Calculated properties

At the r2SCAN on HSE06 geometries level, Ga on Al's site next to a vacancy of Al in theta-Al2O3 (C2/m) (charge -2, spin 1/2, on the Al site with 4 O at a mean 1.77 Å and the Al site with 4 O at a mean 1.77 Å, about C1 symmetry, nucleus: O with 4 Al at 1.80 to 2.04 Å, 2.6 Å from the atom with the most spin) (remark: in a test radical the isotropic part was over 25% off the all-electron value) shows a ¹⁷O hyperfine coupling (Axx + Ayy + Azz)/3 of -8.98 MHz and an anisotropic ¹⁷O hyperfine coupling constant b (A∥ = a + 2b) of -7.01 MHz.
According to PBEsol on HSE06 geometries, the Si-Zr pair (SiHf–ZrHf) in monoclinic HfO₂ (charge +1, spin 1/2, about C1 symmetry, nucleus: O with 3 Hf at 2.07 to 2.18 Å and 1 O at 2.18 Å, with the most spin) has a ¹⁷O hyperfine coupling (Axx + Ayy + Azz)/3 of -48.2 MHz, an anisotropic ¹⁷O hyperfine coupling constant b (A∥ = a + 2b) of -70.0 MHz, a CQ(¹⁷O) of -6.02 MHz and a net spin within the atom's Voronoi cell of 0.442 electrons.
At the DD-PBE0 on HSE06 geometries level, Si on Hf's site next to a vacancy of O in HfSiO4 (I41/amd) (charge -1, spin 1/2, about C1 symmetry, nucleus: O with 1 Si at 1.61 Å and 1 Hf at 2.16 Å, 2.38 Å from the atom with the most spin) shows a ¹⁷O hyperfine coupling (Axx + Ayy + Azz)/3 of -90.7 MHz, an anisotropic ¹⁷O hyperfine coupling constant b (A∥ = a + 2b) of -8.22 MHz, a CQ(¹⁷O) of 2.85 MHz and a net spin within the atom's Voronoi cell of 0.066 electrons.
At the DD-PBE0 on HSE06 geometries level, Ru on Zr's site in monoclinic ZrO2 (P21/c) (charge -1, spin 1/2, about C1 symmetry, nucleus: O with 3 Zr at 2.13 to 2.28 Å and 1 Ru at 2.23 Å, 2.23 Å from the atom with the most spin) shows a ¹⁷O hyperfine coupling (Axx + Ayy + Azz)/3 of -5.19 MHz, an anisotropic ¹⁷O hyperfine coupling constant b (A∥ = a + 2b) of -2.09 MHz, a CQ(¹⁷O) of -2.08 MHz and a net spin within the atom's Voronoi cell of 0.011 electrons.
At the HSE06 level, the Y-H pair (Y_Hf–Hᵢ) in HfZrO₄ (#7) (polar orthorhombic phase, Hf and Zr in alternate (001) planes, charge +1, spin 1/2, about C1 symmetry, nucleus: O with 2 Zr at 2.08 to 2.15 Å, 1 Hf at 2.17 Å and 1 Y at 3.06 Å, 2.74 Å from the atom with the most spin) shows a ¹⁷O hyperfine coupling (Axx + Ayy + Azz)/3 of -7.09 MHz, an anisotropic ¹⁷O hyperfine coupling constant b (A∥ = a + 2b) of -7.33 MHz, a CQ(¹⁷O) of 0.68 MHz, an asymmetry parameter η of 0.86, a net spin within the atom's Voronoi cell of 0.041 electrons and an integrated s spin density inside the atomic PAW sphere of 0.001 electrons.
At the DD-PBE0 on HSE06 geometries level, C on O's site next to Li on Ga's site in beta-Ga2O3 (C2/m) (charge +1, spin 1/2, on the Ga site with 6 O at a mean 2.00 Å and the O site with 4 Ga at a mean 2.01 Å, about Cs symmetry, nucleus: O with 1 C at 1.39 Å and 1 Ga at 1.90 Å, 1.39 Å from the atom with the most spin, mean of 2 alike) (remark: this charge is never the stable one) shows a ¹⁷O hyperfine coupling (Axx + Ayy + Azz)/3 of -23.5 MHz, an anisotropic ¹⁷O hyperfine coupling constant b (A∥ = a + 2b) of -16.1 MHz, a CQ(¹⁷O) of -8.74 MHz and a net spin within the atom's Voronoi cell of 0.090 electrons.
At the HSE06 level, the Ti-vacancy pair (TiMg–VO) in B1 MgO (charge +1, spin 1/2, about C2v symmetry, nucleus: O with 5 Mg at 2.11 to 2.12 Å and 1 Ti at 2.13 Å, 2.13 Å from the atom with the most spin) shows a ¹⁷O hyperfine coupling (Axx + Ayy + Azz)/3 of -1.96 MHz, an anisotropic ¹⁷O hyperfine coupling constant b (A∥ = a + 2b) of -3.01 MHz, a net spin within the atom's Voronoi cell of 0.024 electrons and an atomic p spin population ρp (PAW sphere) of 0.008 electrons.